Calculated properties

| Crystal | Symmetry | System | Functional | Remark | Surface formation energy [J/m^2] |
|---|---|---|---|---|---|
| rhombohedral SrCaNI | R3̄m | (112̄0) surface, 3.9 Å film | HISS | doubtful: it includes the strain energy of another functional's geometry | 0.36 |
| hexagonal YScCS | P6₃mc | (112̄0) surface, 8.9 Å film | HSE06 hybrid DFT | - | 1.60 |
| tetragonal LaRh₂P₂ | P4/nmm | (100) surface, 10.4 Å film | r2SCAN+SOC | - | 1.06 |
| tetragonal Zr₂Ti₂VN₅ | I4mm | (110) surface, 8.7 Å film | HSE06 hybrid DFT | doubtful: it includes the strain energy of another functional's geometry | 1.18 |
| AuCu3-type YSn3 | Pm-3m | (111) surface, 8.0 Å film | GGA-PBEsol | - | 0.51 |
| tetragonal Ti₂ZnAl | P4/mmm | (110) surface, 3.9 Å film | HSE06 hybrid DFT | doubtful: it includes the strain energy of another functional's geometry | 1.82 |
| Rh5Cu | C2/m | (110) surface, 6.8 Å film | PET-OMAD-S (machine-learned potential) | - | 2.60 |
| orthorhombic WTi₃O₈ | Immm | (001) surface, 10.0 Å film | HSE06 hybrid DFT | doubtful: it includes the strain energy of another functional's geometry | 0.47 |
| orthorhombic Ba₂GaAsP | Pmmn | (100) surface, 6.4 Å film | WC | doubtful: it includes the strain energy of another functional's geometry | 0.56 |
| orthorhombic Sc₆ZnAl₅ | Cmmm | (010) surface, 21.2 Å film | DFT-LDA | doubtful: it includes the strain energy of another functional's geometry | 1.58 |
| tetragonal NbCrN | P4/nmm | (101) surface, 8.3 Å film | r2SCAN+rVV10 | - | 4.03 |
| tetragonal MgBeZn₂O₄ | I4̄2m | (100) surface, 4.4 Å film | r2SCAN meta-GGA | - | 2.91 |